W2 cluster on Ir(111) (lowest-energy 2D structure, lying flat) was studied in r2SCAN+rVV10, where its closest W···W contact within the cluster equals 2.62 Å, its shortest distance to a surface Ir atom equals 2.32 Å, its total Bader charge of the cluster equals 1.37 e, its net spin magnetisation of the cluster by Hirshfeld partitioning equals 1.0 Bohr magnetons and its E_adh (vs. isolated cluster at its as-adsorbed geometry, positive if bound) equals 10.47 eV. The reaction Ru(tmm)(CO)3 → RuC7H6O3* (in which its C bonds to the surface's N; Ru(tmm)(CO)3 = tricarbonyl(trimethylenemethane)ruthenium) on clean TiN(100) surface (1.16 nm² surface unit cell) was studied in optB88-vdW//r2SCAN+rVV10 (remark: not checked against measurements), where its final-state energy with products adsorbed, relative to reactants at infinite separation equals -1.08 eV. Within transition-state theory on r2SCAN+rVV10, the reaction HfCl4 → HfCl3* + Cl* at a full inhibitor layer of aniline (bound by aniline + OH* → C6H6N* + H2O; 3.8 per nm²) on disordered RuO2 layer on Ru(0001), with 3.8 OH per nm² (a model of ruthenium's native oxide) (1.57 nm² cell, gas at 10 Pa) (remark: not checked against measurements; from a constrained structure, not a true saddle; one patch of a glass that a learned potential made; the top may be a constrained point on the way into the layer; with estimated vibrations) is found to have a log₁₀ of the Arrhenius prefactor for the surface reaction starting from the adsorbed state, in s⁻¹, at 250 °C of 13.5 and a log10 of the surface reaction rate constant relative to the adsorbed state, k in s⁻¹, T = 250 °C of 2.9. surface-bound NH on the Si-terminated (112) plane of tetragonal-phase MoSi2 (1.24 nm² surface supercell) was studied in RPBE//rev-vdW-DF2 (remark: not checked against measurements), where its average formation energy per adsorbate at a coverage of 0.8 nm⁻², relative to gas-phase NH3 and H2 equals -0.12 eV, its average formation energy per adsorbate at a coverage of 2.4 nm⁻², relative to gas-phase NH3 and H2 equals -0.11 eV and its average formation energy per adsorbate at a coverage of 4.8 nm⁻², relative to gas-phase NH3 and H2 equals -0.05 eV.